formula	symmetry	case	functional	max. atomic spin moment m$_{s}$ [Bohr magnetons]
MnZnF2Cl2	Cmmm	-	PBEsol+U	4.574
Br$_{6}$NiSn	R3	2D sheet, 2L	DFT (PBEsol)	1.338
MoVS2Te2	P3m1	-	HSE06 hybrid DFT	1.054
Ni$_{2}$PS$_{6}$Sb	P31m	2D sheet, 2L	rev-vdW-DF2	0.649